When the complex formed by Ca replacing Hf and S replacing O in baddeleyite-type hafnium(IV) oxide (charge 0, on the O site with 3 Hf at 2.04 to 2.14 Å, atom: Ca with 6 O at 2.15 to 2.38 Å and 1 S at 2.67 Å, part of the defect) is calculated with r2SCAN ΔSCF (remark: such values missed their lab check, which had only other elements), the Ca 2p core-level binding energy shift relative to substitutional Ca on the Hf site in charge state -2 is 0.75 eV, the initial-state term of ΔE<sub>B</sub>(Ca 2p) (reference: Ca on the Hf site, defect charge -2) is 0.86 eV and the final-state component of the Ca 2p CLS (vs. Ca_Hf with q = -2) is -0.11 eV.
When Tc replacing Zr in monoclinic zirconium(IV) oxide (charge -3, spin 1, about C1 symmetry, nucleus: Tc with 4 O at 1.98 to 2.13 Å and 2 Zr at 2.71 to 2.75 Å, part of the defect and with the most spin) is calculated with r2SCAN on HSE06 geometries (remark: transition-metal guests' couplings missed their lab check; this charge is never the stable one; the ground state is unsure; the orbital term is left out, and may be large), the ⁹⁹Tc Fermi-contact hyperfine constant is -315 MHz and the ⁹⁹Tc dipolar hyperfine constant b (A∥ = a + 2b) is 58.0 MHz.
We ran r²SCAN on an O atom (bonded to 2 In and 2 Zn at 1.97 to 2.25 Å) in amorphous indium zinc oxide with an atomic In:Zn ratio of 1:3 (melt-quench model no. 7, without defects) (remark: such values missed their lab check; a learned potential made the glass) and found that its ¹⁷O quadrupolar coupling constant C_Q is 1.57 MHz and its η<sub>Q</sub> is 0.61.
When the band of the scissor of NH2 bonded to Hf and N (mixed with the scissor of NH2 bonded to Hf and Si; one mode per cell) at the reacting site after the step N-HfCl3* + N2H4 → N-HfCl2(NHNH2)* + HCl (earlier: HfCl4 binds at N-H and loses Cl as HCl) on β-Si3N4(0001) with 6.0 NH2 and 6.0 NH per nm² (1.5 nm² cell) is calculated with rev-vdW-DF2 (remark: not checked against measurements; the product may have lower forms), the IR intensity per cell with the field normal to the surface is 5.9 km/mol.
We ran G0W0@ωB97X-D3(BJ)//ωB97X-D3(BJ) on gaseous SiMe3(O2CH) (name: (formato)trimethylsilane) (remark: not checked against measurements) and found that its negative of the energy of occupied level 14 relative to vacuum, counted from the highest, degenerate levels grouped is 21.0 eV, its negative of the energy of occupied level 15 relative to vacuum, counted from the highest, degenerate levels grouped is 22.4 eV, its negative of the energy of occupied level 16 relative to vacuum, counted from the highest, degenerate levels grouped is 23.4 eV, its negative of the energy of occupied level 17 relative to vacuum, counted from the highest, degenerate levels grouped is 31.2 eV and its negative of the energy of occupied level 18 relative to vacuum, counted from the highest, degenerate levels grouped is 33.6 eV.
When O interstitial (O_i) near the interface, o-Hf<sub>0.5</sub>Zr<sub>0.5</sub>O<sub>2</sub>(100) on a-Al<sub>2</sub>O<sub>3</sub> (0.6 Å into the orthorhombic Hf0.5Zr0.5O2 from interface 1, bonded to 1 Hf + 1 O + 1 Zr at charge 0, bonded to 2 Al + 1 Hf + 1 Zr at charge -2) is calculated with TASK (remark: one site in one model; a metastable level in HSE06; the defect moves or rebonds away from this site; its depth differs with its charge; the same calculation in HSE06 missed its lab check), the (-1/-2) charge transition level above the VBM of orthorhombic Hf<sub>0.5</sub>Zr<sub>0.5</sub>O<sub>2</sub> is 1.33 eV.
When the complex formed by Ge replacing Si and Na in an interstitial position in quartz (silicon(IV) oxide) (P3<sub>2</sub>21) (total magnetic moment 0 μB for q = +1 and 1 μB for q = 0, metastable configuration at q = +1) is calculated with DD-r2SCAN + one-dimensional multiphonon theory with HSE06 coupling (remark: one charge is never the lowest (negative U); one vibration describes it poorly; from an extrapolated curve; near or past the s-wave limit, so it only shows fast capture; such values missed their lab check badly, and real capture can be far faster), the direct MPE electron capture cross section at 300 K (initial charge +1) is 1.1e-11 cm².
We ran ωB97M-V/C-PCM//B3LYP-D4 on the wet-etch step in which aqueous H<sub>2</sub>F<sub>3</sub>⁻ breaks the Si-N bond of the SiCN cluster model Si(CH<sub>3</sub>)(NH<sub>2</sub>)<sub>2</sub>-NHSiH<sub>3</sub> (3 additional explicit H₂O, etchant at 1 mol L⁻¹, associative reaction path) (remark: this method missed its lab check) and found that its ΔG of the reactant complex vs. separated reactants (25 °C) is 9.7 kJ/mol, its first transition-state free energy referenced to the reactants at infinite separation (silicon–fluorine bond formation, 25 °C) is 34.8 kJ/mol, its G(first intermediate, adduct) − G(separated reactants) at 25 °C is -20.1 kJ/mol, its free energy at 25 °C of the second activated complex (2 hydrogen transfers) relative to the sum of the individual reactant free energies is -4.4 kJ/mol, its Gibbs free energy change from the separated reactants to the second intermediate, an adduct, at 25 °C is -22.8 kJ/mol and its G<sub>rel</sub> of the 3rd TS (Si-F bond-forming step, T = 25 °C, zero at separated reactants) is 17.8 kJ/mol.
When Co replacing Hf in hafnium diboride (HfB<sub>2</sub>) (P6/mmm) is calculated with optB86b-vdW on r2SCAN geometries (remark: not checked against measurements; may not be converged with the cell's size), the solution energy of Co relative to bulk Co and bulk Hf is 4.54 eV.
We ran r²SCAN on Cl_O-doped α-Ga<sub>2</sub>O<sub>3</sub> (R-3c) at 2.08% O-site occupancy (1.3×10^21 cm^-3) (neutral dopants in a periodic supercell, undoped r2SCAN lattice parameters, without SOC) (remark: the same calculation in HSE06 missed its lab check) and found that its E<sub>F</sub> relative to the VB edge is 4.814 eV, its electron optical mass is 0.441 m0 and its unscreened plasma frequency is 2.01 eV.
We ran HSE06 on r2SCAN geometries on a Zn atom (bonded to 4 O; 2.89 Å from the defect) at two interstitial H from a split H2 (charge 0; as one H on metal and a hydroxyl; the metals nearest to either H are Zn at 1.7 Å, Zn at 1.7 Å, Zn at 2.3 Å, Zn at 2.4 Å and Zn at 2.6 Å) in amorphous indium zinc oxide with an atomic In:Zn ratio of 1:5 (remark: such values missed their lab check; a learned potential made the glass) and found that its C_Q (e²qQ/h) of ⁶⁷Zn is 16.9 MHz.
We ran PBEsol on randomly placed Si atoms on Co sites in dicobalt silicide (Co<sub>2</sub>Si) (Pnma) (defect concentration 18% on the Co sublattice, 12.0 per 100 sites overall, FM starting configuration) (remark: a cell changed shape, which a film might not allow) and found that its root-mean-square displacement of atoms from their ideal lattice positions is 0.29 Å and its largest principal lattice strain in any cell vs. the perfect crystal at the same volume (±2 points) is 3.0 %.
We ran HSE06 on Ta on Al's site in α-Al2O3 (R-3c) (charge +1, spin 1/2, about C1 symmetry, nucleus: O with 3 Al at 1.84 to 2.01 Å and 1 Ta at 1.99 Å, 1.99 Å from the atom with the most spin) and found that its smallest-magnitude principal value of the ¹⁷O hyperfine tensor is 7.28 MHz, its ¹⁷O HFC principal value A<sub>ii</sub> (second largest in magnitude) is 7.65 MHz, its ¹⁷O principal hyperfine coupling constant (largest in magnitude) is -16.2 MHz and its A<sub>iso</sub>^core(¹⁷O) is 3.94 MHz.
We ran DD-r2SCAN on the complex formed by N replacing O and Na replacing Mg in rock-salt magnesium monoxide (lowest-energy configuration for each charge state) (remark: not checked against measurements) and found that its transition level (+3/0) above E<sub>v</sub> is 1.58 eV, its pressure coefficient of the (+3/0) transition level relative to the valence band maximum is -33 meV/GPa and its shift per unit pressure of the (+3/0) trap depth measured from the conduction band edge, E<sub>C</sub> − E<sub>T</sub> is 98 meV/GPa.
We ran r²SCAN on Ga-site-doped GaSb (F-43m) with 5.5×10²⁰ Sn atoms per cm³ (3.12% of that sublattice) (without spin-orbit coupling, r2SCAN+rVV10 cell size and shape kept as before doping, periodically spaced neutral dopants) (remark: not checked against measurements) and found that its ΔE<sub>V</sub> on doping (host-core aligned) is -0.040 eV, its retained spectral weight at the valence band maximum (VBM) is 99 %, its Sn contribution to the valence band maximum is 0.8 %, its CBM shift upon doping, with host-core alignment is -0.046 eV, its CBM spectral weight is 99 % and its Sn-projected weight of the conduction-band edge is 5.0 %.
We ran HSE06 on r2SCAN geometries on an In atom (with a share of the trapped electrons; neighbours O at 2.21, 2.26 and 2.31 Å; nearest metal Zn at 2.75 Å; 1.64 Å from the defect) at an O vacancy holding one H (charge -1; as H on metal; the missing O was bonded to 1 In, 1 Ga and 1 Zn; nearest metals In at 1.6 Å, Zn at 1.9 Å, Ga at 2.1 Å, Ga at 3.1 Å and Ga at 3.3 Å) in amorphous mixed oxide of indium, gallium and zinc in the atomic proportions 1:2:1 (remark: such values missed their lab check, which had only other elements; a learned potential made the glass; it may ionize in a larger cell; metals trap two of the electrons, and in HSE06 such forms are almost never as stable as charge +1; includes a lasting rearrangement of the glass) and found that its ¹¹⁵In quadrupolar coupling constant C_Q is -245 MHz and its η<sub>Q</sub> is 0.33.
When cleavage through a sheet of interstitial H in the (100) plane of titanium(III) nitride (TiN) (Fm-3m) (2.79 H/nm² (1 per 4 in-plane primitive cells), charge-neutral cell, cleaved between planes 2.12 Å apart, Ti and N in the outermost layer of both faces) is calculated with r²SCAN (remark: not checked against measurements), the E<sub>seg</sub> per H atom (bulk → relaxed cleavage surface, negative values weaken cohesion) is -2.23 eV, the relative change in relaxed work of separation with respect to the pure crystal is -33.7 % and the relaxed cleavage energy (sum over both faces) is 1.96 J/m^2.
When an α-In2Se3-type monolayer of Ga2S3 (at -1% biaxial strain, in a form with both metals fourfold, on the polar form's lattice) is calculated with r2SCAN+rVV10 (remark: not checked against measurements), the total-energy difference E − E(polar) is 109.31 meV per 5-atom cell.
We ran HSE06 on r2SCAN geometries on Se-substituted 3C-SiC (F-43m, 1.56% of the C sublattice, dopant concentration 7.6×10²⁰ cm⁻³) (neutral dopants in a periodic supercell, undoped r2SCAN lattice parameters, without SOC) (remark: this method missed its lab check) and found that its calculated ΔE<sub>g</sub> on doping (host-like band edges) is -0.123 eV.
When an O atom (bonded to 1 In, 1 Ga and 2 Zn; 3.54 Å from the defect) at interstitial H (charge +1; as a hydroxyl; nearest metals Zn at 2.4 Å, Ga at 2.6 Å, Zn at 2.6 Å, Zn at 2.7 Å and In at 2.8 Å) in amorphous mixed oxide of indium, gallium and zinc in the atomic proportions 5:1:6 is calculated with LAK on r2SCAN geometries (remark: such values missed their lab check; a learned potential made the glass), the ¹⁷O quadrupolar coupling constant C_Q is 2.80 MHz.
When NH<sub>2</sub> on Ru(10-15) precovered with C6H10 (2,3-dimethylbutadiene) at 1.2 per nm² (1.69 nm² cell, dmbd: 2,3-dimethylbutadiene) is calculated with rev-vdW-DF2 (remark: this method missed its lab check on clean surfaces; the clean surface's cell may differ in width), the adsorption energy difference from the bare surface (positive if weaker) is 0.02 eV.
When the Ge(GeH<sub>3</sub>)F<sub>2</sub>-H + CH3CO3H reaction (Ge–H oxidation in water, Ge cluster model) (extra explicit H2O: 3, etchant: 1 mol/L, reaction type: multistep oxidation) is calculated with ωB97M-V/SMD//B3LYP-D4 (remark: this method missed its lab check; probably too high, as this functional overestimates saddles with a long O-O bond), the TS2 electronic energy relative to the reactant asymptote, concerted H-O formation, Ge-H and O-O cleavage with H transfer is 75.2 kJ/mol.
We ran r²SCAN on a Ga atom (bonded to 4 O; 3.75 Å from the defect) at interstitial H (charge -1; as a hydroxyl; nearest metals Ga at 2.4 Å, Ga at 2.5 Å, In at 2.6 Å, Ga at 3.0 Å and Ga at 3.1 Å) in amorphous indium gallium oxide with an atomic In:Ga ratio of 1:5 (remark: such values missed their lab check; a learned potential made the glass; metals trap two of the electrons, and in HSE06 such forms are almost never as stable as charge +1) and found that its ⁷¹Ga NMR quadrupolar coupling parameter C_Q is -14.6 MHz and its η<sub>Q</sub> is 0.67.
When CF<sub>2</sub> on a clean Si(111) slab with a (2×2) adatom–rest-atom structure (molecular adsorbate, areal density 0.65 nm⁻²) is calculated with r2SCAN+rVV10 (remark: the gap nearly closes, so it's sensitive to the cell and method; at best metastable, as a reacted form is lower in r2SCAN+rVV10), the length of the shortest adsorbate-to-surface C-Si bond is 1.87 Å and the largest change in C-F bond length on adsorption is 0.031 Å.